First-principles data

N12-SX run on scheelite-type neodymium arsenate, (001) slab, t_film = 5.7 Å finished: theoretical bandgap energy = 4.72 eV